CaRhSb<sub>2</sub> (P4/nmm, No. 129), (100)-oriented surface, d<sub>slab</sub> = 10.8 Å / hybrid DFT (HSE06) (remark: doubtful) / electronic density of states near the Fermi level (within about 0.2 eV): 0.287 states/eV per atom
Ti (P6/mmm, No. 191) / hybrid DFT (HSE06) / electronic density of states near the Fermi level (within about 0.2 eV): 0.476 states/eV per atom / average v<sub>F</sub>: 2.442 10⁵ m/s